First-principles data

| crystal | system | functional | remark | result |
|---|---|---|---|---|
| fluorinated wurtzite ZnO(10-10), with 11.9 F per nm² | - | r2SCAN ΔSCF on r2SCAN+rVV10 geometries | its lab check passed, but had no case like this; the surface is metastable, as it has a lower form; its calibration, in a metal, may not carry over | Zn 2p3/2 core-electron binding energy (CEBE) in the slab interior at ~6 Å depth, referred to vacuum and anchored to one measured line 1027.90 eV |
| OH-terminated amorphous InGaZnO4 (6.9 OH nm⁻²) | surface Zn atom (bonded to 4 O; 2.5 Å below the adsorbate-free surface's top heavy atom) beside reacted ClF3 (split into ClF2O (with O from the slab, on In) and F (on In)), surface concentration Γ = 0.86 nm⁻² | r2SCAN ΔSCF on r2SCAN+rVV10 geometries | its lab check passed, but had no case like this; one small patch, and a learned potential made the glass; the surface is metastable, as it has a lower form; its calibration, in a metal, may not carry over; other products may be lower | Zn 2p3/2 core-electron binding energy (CEBE) from the adsorbate-free substrate's vacuum level on a scale anchored to one measured line 1026.17 eV |